When a (10-10)-oriented ordered Ba1.5Sr0.5Ge surface (P-62m) is calculated with r2SCAN (remark: on (10−10), with the saddle 0.17 eV below the gas), the r2SCAN activation energy for NH3 dissociation from the gas phase is 0.00 eV.
When andalusite (Al2SiO5) is calculated with HSE06, the calculated smallest direct gap is 6.86 eV, the crystallographic density Dx is 3.15 g/cm3 and the decomposition energy (negative if stable) is -3 meV atom⁻¹. Experiment gives it a band gap of 9.2 eV (andalusite, 300 K, normal-incidence specular reflectance) and a density of 3.15 g/cm³ (andalusite, printed as specific gravity).
We ran r2SCAN+D4 on GaSiTe (P-3m1) and found that its rigidity modulus is 22 GPa and its modulus of elasticity in tension is 54 GPa.
When a (0001)-oriented KGd2H2S2 surface (R-3m) is calculated with r2SCAN, the work function Φ is 1.77 eV.
When a (001)-oriented Sr4ON surface (P2/m) is calculated with r2SCAN, the r2SCAN energy change on adsorption of NH3 without dissociation is -0.80 eV.
We ran r2SCAN+rVV10 on a (21-1)-oriented ordered ZnIn0.75Ga0.25AsTe surface (P1) and found that its surface energy σ is 0.59 J m⁻².
When KTi6Sb8 (P6/mmm) is calculated with r2SCAN+rVV10, the average volume per atom is 25.2 Å³/atom.
When zinc arsenide (P-3m1) is calculated with r2SCAN+rVV10, the magnetic moment is 0.00 μB per atom.
We ran r2SCAN on Ra2BaLaPd4 (P2_1/m) and found that its crystallographic density Dx is 7.83 g/cm3, its decomposition energy (negative if stable) is 37 meV atom⁻¹, its E_coh per atom is 3.75 eV atom⁻¹ and its density of states at the Fermi level is 0.44 per eV per atom.
We ran r2SCAN on BaAu2O4 (I4_1/a) and found that its crystallographic density Dx is 9.19 g/cm3, its decomposition energy (negative if stable) is -227 meV atom⁻¹ and its E_coh per atom is 4.11 eV atom⁻¹.
When W9FeAl (R3m) is calculated with r2SCAN, the average volume per atom is 15.5 Å³/atom.
When TaW6N8 (P6_3/mmc) is calculated with r2SCAN, the magnetic moment is 0.00 μB per atom.